Simulation summary

[rev-vdW-DF2] CH3C(C)CH/CoAl(110) with mixed Al/Co termination: shortest C–Co bond length between adsorbate and surface = 1.82 Å, shortest C–Al bond length between adsorbate and surface = 1.99 Å, longest C-C bond length in the adsorbate = 1.51 Å, maximum C-H bond length within the adsorbate = 1.11 Å
[rev-vdW-DF2] Co(0001) with adsorbed CH3CH2C: shortest C–Co bond length between adsorbate and surface = 1.87 Å, longest C-C bond length in the adsorbate = 1.53 Å, maximum C-H bond length within the adsorbate = 1.11 Å